Simulation summary

Compound, Case, Functional, Remark, Net Co growth per cycle (100 °C) [atoms/nm²], Net Si growth per cycle (100 °C) [atoms/nm²]
thermal atomic layer deposition of CoSi2 on the Co/Si-terminated (110) surface of CoSi2 by sequential exposure to Co(acac)2 and Si3H8, "doses: 10 Pa for 2 s then 100 Pa for 10 s, with 5 s purges, acac: acetylacetonate", a mean-field microkinetic model on RPBE//rev-vdW-DF2 (worse than guessing on published processes), "this model missed its lab check; the model has no sink for the precursor's carbon, so any that stays limits growth; no growth of CoSi2; that may be false, as this functional puts deposition too far uphill; not yet steady", 0.00, 0.0097